Simulation summary

When the reaction EtOH → OEt* + H* (by O-H scission, opening one of the surface's Si-N bonds; EtOH = ethanol) on amorphous Si3N4 with 4.3×10¹⁴ cm⁻² NH2 and 4.3×10¹⁴ cm⁻² NH (1.16 nm² surface unit cell, gas-phase pressure of 10 Pa) is calculated with transition-state theory on r2SCAN+rVV10 (remark: this method missed its lab check on sticking probabilities; its edge-sharing tetrahedra may be unusually reactive; one patch of a glass that a learned potential made; the product can fall back, so it assumes a further step that takes 1 s; the slab has a lower form), the log10 of net reaction events per site per second at 150 °C, disregarding competing reactions is -5.8, the log10 of net reaction events per site per second at 250 °C, disregarding competing reactions is -4.8, the log10 of net reaction events per site per second at 350 °C, disregarding competing reactions is -4.9 and the log10 of net reaction events per site per second at 450 °C, disregarding competing reactions is -6.0.
When the reaction Ru(tmm)(CO)3* + O* → Ru(tmm)(CO)2* + CO2* on Ru(10-11) (tmm: trimethylenemethane) is calculated with rev-vdW-DF2 (remark: this method missed its lab check; only an estimate, as no saddle converged), the activation barrier from reactants adsorbed at infinite separation is 1.88 eV.
When an Al-site vacancy (VAl) in aluminum nitride (charge 0, spin 3/2, about C3v symmetry, nucleus: Al with 4 N at 1.87 to 1.89 Å, 1.88 Å from the atom with the most spin, mean of 3 alike) is calculated with PBEsol on HSE06 geometries (remark: the isotropic part lacks core polarization), the isotropic ²⁷Al HFCC is -6.26 MHz and the axial hyperfine coupling constant b of ²⁷Al with A∥ = a + 2b is 0.40 MHz.
When gaseous TaCl3(OMe)⁻ (singlet, anion of: trichloro(methoxo)tantalum) is calculated with ωB97M-V//ωB97X-D3(BJ) (remark: spin-contaminated), the electronic energy difference (triplet minus singlet) is 0.24 eV.
We ran r2SCAN + a Boltzmann size-effect model on Heusler LiAg2In (orientation-averaged, single crystal, diffuse surface scattering (p = 0)) (remark: not checked against measurements; its bulk resistivity comes from a calculation that missed its lab check) and found that its 295 K resistivity of a square nanowire, 5 nm × 5 nm cross-section is 25.7 μΩ cm, its 295 K resistivity of a square nanowire, 10 nm × 10 nm cross-section is 16.5 μΩ cm, its 295 K resistivity of a square nanowire, 20 nm × 20 nm cross-section is 11.7 μΩ cm and its 295 K resistivity of a square nanowire, 50 nm × 50 nm cross-section is 8.98 μΩ cm.
We ran transition-state theory on optB88-vdW//r2SCAN+rVV10 on the reaction O-H* + MoO2Cl2 → O-MoO2Cl* + HCl at a full inhibitor layer of hexanethiol (bound by HexSH + OH* → C6H13S* + H2O; 4.5 per nm²), less one molecule per cell, on non-crystalline Al2O3 with 7.2 surface OH groups per square nanometer (1.11 nm² surface unit cell, gas-phase pressure of 10 Pa) (remark: not checked against measurements; from a constrained structure, not a true saddle; one patch of a glass that a learned potential made; the slab has a lower form; with estimated vibrations) and found that its log10 of the forward rate constant from the adsorbed state (s⁻¹) at 400 °C is 4.7.
We ran RPBE//rev-vdW-DF2 on the reaction MoOCl4* → MoOCl3* + Cl* on Mo(321) precovered with 10.8 O per nm² (1.11 nm² cell) (remark: the layer rearranges into a higher form than its reference, and a lower one may exist; it may split as it lands; the barrier may be too high, as the path starts above the reactants' lowest state) and found that its activation energy from the adsorbed reactant is 0.63 eV.
We ran r2SCAN+rVV10//rev-vdW-DF2 on Cl atom transfer from adsorbed SiClF to the Si-terminated NiSi2(111) surface, leaving SiF* (remark: the same calculation in rev-vdW-DF2 missed its lab check) and found that its activation energy from the adsorbed reactant is 0.29 eV.